Computed values

At the r2SCAN meta-GGA level, Al2 Ga1 In1 N4 (R3m, #160) (-3.6% biaxial strain in the (0001) plane) shows a strain normal to the (0001) plane of 1.594 %.
At the r2SCAN meta-GGA level, InAlPAs (R3m) (biaxial ε$_∥$ = +1%, (0001) plane) shows a strain normal to the (0001) plane of -0.522 %.